DFT results

At the r²SCAN+rVV10 level, the reaction O-[C4H12NSi]* + Hf(OiPr)4 → O-Hf(OiPr)3* + [C4H12NSi]OiPr (Hf(OiPr)4 = tetraisopropoxohafnium) at a full inhibitor layer of bis(dimethylamino)dimethylsilane (bound by SiMe2(NMe2)2 + H* → SiC4H12N* + C2H7N; 2.1 per nm²) on amorphous SiO2 with 4.1 OH per nm² (1.45 nm² cell) (remark: an unconfirmed saddle; one patch of a glass that a learned potential made; the slab has a lower form) shows a shorter of the two reacting Si-O distances at the TS of 1.75 angstrom, a longer reacting Si-O distance at the transition state of 2.03 angstrom, a shorter of the two reacting Hf-O distances at the TS of 2.32 angstrom and a longer reacting Hf-O distance at the transition state of 2.38 angstrom.